## TiTaC [P3m1], neutral Ti-on-Ta antisite, 27-atom cell, from the pure elements
LDA results
remark: doubtful: it includes the strain energy of another functional's geometry
ΔEf: -0.02 eV

## Ta₆W₅Mo [Immm, #71], V_Ta (q = 0) center (next to 1 Mo and 7 W), 24-atom cell, from the pure elements
PBEsol results
ΔEf: 5.08 eV